DFT results

RhV₂W (P4/mmm), Co replacing Rh, 1/8 substitution | r2SCAN | electronic DOS in a window of about ±0.4 eV centered on the Fermi energy: 0.937 states/eV per atom | spin polarization near EF: 22.29 % | total spin moment per cell: 6.183 μ_B | largest on-site spin moment: 1.660 μ_B
Al₃Ga₂In₂Sb₇ (Imm2), B replacing Al (site 1 of 2), 1/6 substitution | PBEsol | substitution energy E_sub: 1.8 eV
ordered Mg₀.₅Zn₀.₅S₀.₈₇₅Se₀.₁₂₅ (Pm), neutral Zn vacancy (site 4 of 4), relative to the pure elements, supercell of 32 atoms | r2SCAN+D4 | energy of formation: 4.5 eV
HfIrO₆Sr₂ (C2/m), neutral Sr self-interstitial, 30-atom supercell | LDA | electronic DOS in a window of about ±0.4 eV centered on the Fermi energy: 0.329 states/eV per atom | total spin moment per cell: 0.005 μ_B | largest on-site spin moment: 0.002 μ_B
ordered GaP₀.₆As₀.₄(010) slab (Imm2), d_slab = 9.8 Å | r2SCAN | ionisation energy: 5.4 eV
rutile O₂V (P4₂/mnm), Ti replacing vanadium, 1/8 substitution | HSE06 | total spin moment per cell: 7 μ_B | largest on-site spin moment: 1.046 μ_B
GeO₅Sn₃ (P2₁), neutral Sn vacancy (site 2 of 3), relative to the pure elements, supercell of 36 atoms | SevenNet-l3i5 (machine-learned potential) | energy of formation: 1.7 eV
NbCo4Cu (F-43m), Zn substituting for Co, 1 in 16 | r2SCAN | lattice parameter a: 6.652 angstrom | mean dopant-site bond length (CN = 6): 2.388 angstrom | per-atom volume change ΔV/V0: 0.984 %
C₄Nb₂Ti₃(001) slab (C2/m), d_slab = 19.6 Å | HISS (remark: doubtful: it includes the strain energy of another functional's geometry) | γ_surf: 2.7 J m⁻²
OTl₂ (R-3m), neutral Tl vacancy (site 1 of 2), oxygen-rich, 24 atoms/cell | HSE06 (remark: doubtful: it includes the strain energy of another functional's geometry) | energy of formation: 0.5 eV
B₄CO₄, (110)-oriented slab, ca. 12 Å thick, in the ordered crystal's own setting, outermost O sites occupied by S | HSE06 | electron affinity χ: 3.6 eV
CaCu₂O₄Sb₂Se₂ (C2/m), Bi replacing Sb, 1/8 substitution | HISS | electronic DOS in a window of about ±0.4 eV centered on the Fermi energy: 0.245 states/eV per atom
AuFe₂Pd₈(110) slab (C2/m), d_slab = 11.2 Å | HSE06 | net magnetic moment μ: 0.9 μ_B/atom
SrPbCuO3 (C2/c) | r2SCAN (remark: doubtful: the cell and its end members may not have kept one structure) | formation energy referenced to the Immm phases of Sr₂CuO₃ and Pb₂CuO₃: -15.55 meV per atom
Ga₂LaPdPt (Cmme), Fe replacing Pt, 1/6 substitution | PBEsol | substitution energy E_sub: 2.3 eV
BaNiPdZn (R3m) | PBEsol | electronic DOS in a window of about ±0.4 eV centered on the Fermi energy: 0.550 states/eV per atom